Calculated properties

formula; symmetry; case; experiment; theory; remark; surface energy [J/m2]
β-Ga2O3; C2/m; (100) surface, 12.1 Å film; -; SevenNet-0 (machine-learned potential); -; 0.45
CdBeSeTe; P3m1; (11-20) surface, 10.4 Å film; -; PET-OMAD-S (machine-learned potential); -; 0.31
(001)-oriented Fe surface; Fm3̄m, No. 225; film 9.1 angstroms in thickness; Fe (δ, Im-3m): mean surface energy 2.08 J/m² (at the melting point); MEAM (force field); -; 2.35
(010)-oriented In₂GaSb₃ surface; Imm2, No. 44; film 6.8 angstroms in thickness; -; PET-OMAD-S (machine-learned potential); -; 0.46
(010)-oriented TlAlPAs surface; Pm, No. 6; film 10.4 angstroms in thickness; -; GGA-PBE; -; 0.42
(110)-oriented NiPdSi surface; F4̄3m, No. 216; film 3.9 angstroms in thickness; -; GGA-PBE; -; 1.33
(100)-oriented AuCd-type MoIr surface; -; film 13.4 angstroms in thickness; -; PET-OMat-S (machine-learned potential); -; 2.34
beta-Sn; I41/amd; (110) surface, 12.4 Å film; Sn (I41/amd): mean surface energy 0.685 J/m² (in Sn vapour, wire stretching); PW91; doubtful: it includes the strain energy of another functional's geometry; 0.46
(110)-oriented body-centered cubic W surface; -; film 4.5 angstroms in thickness; W (Im-3m): mean surface energy 2.9 J/m² (crystal-vapour); RPBE; doubtful: it includes the strain energy of another functional's geometry; 2.94
B2 TiCo; Pm-3m; (110) surface, 10.5 Å film; -; vdW-DF; doubtful: it includes the strain energy of another functional's geometry; 1.83
(010)-oriented ordered Hf₀.₅Ti₀.₅O₂ surface; P2₁/m, No. 11; film 5.8 angstroms in thickness; -; r²SCAN; doubtful: it includes the strain energy of another functional's geometry; 0.47
(100)-oriented Ni₂Cu₅ surface; C2/m, No. 12; film 8.2 angstroms in thickness; -; r²SCAN; -; 2.00